DFT results

formula, symmetry, system, method, remark, result
m-ZrO2, -, "zirconium self-interstitial, charge +2", DFT (r2SCAN), "such values missed their lab check, which had only other elements", Zr 3d binding energy shift relative to defect-free bulk in the initial-state approximation (single atom 0.0 Å from the defect centre) -1.13 eV; Zr 3d binding energy shift relative to defect-free bulk in the initial-state approximation (single atom 2.6 Å from the defect centre) -0.59 eV; Zr 3d binding energy shift relative to defect-free bulk in the initial-state approximation (single atom 2.8 Å from the defect centre) 0.08 eV; Zr 3d binding energy shift relative to defect-free bulk in the initial-state approximation (single atom 2.9 Å from the defect centre) 0.13 eV; Zr 3d binding energy shift relative to defect-free bulk in the initial-state approximation (single atom 3.0 Å from the defect centre) 0.19 eV; Zr 3d binding energy shift relative to defect-free bulk in the initial-state approximation (single atom 3.2 Å from the defect centre) 0.26 eV
HfZrO4, Pc, "F on O's site next to Si on Hf's site, polar orthorhombic phase, Hf and Zr in alternate (001) planes, charge -1, on the O site with 2 Hf at 2.13 to 2.25 Å and 2 Zr at 2.13 to 2.26 Å", DFT (r2SCAN), "such values missed their lab check, which had only other elements", Zr 3d binding energy shift relative to defect-free bulk in the initial-state approximation (single atom 2.4 Å from the defect centre) 0.09 eV; Zr 3d binding energy shift relative to defect-free bulk in the initial-state approximation (single atom 2.7 Å from the defect centre) 0.00 eV; Zr 3d binding energy shift relative to defect-free bulk in the initial-state approximation (single atom 4.2 Å from the defect centre) -0.37 eV; Zr 3d binding energy shift relative to defect-free bulk in the initial-state approximation (single atom 5.0 Å from the defect centre) -0.28 eV